Q: What does r²SCAN give for the (100) surface plane of MnFeGa2 (P4/mmm)?
A: The surface energy is 1.48 J/m2.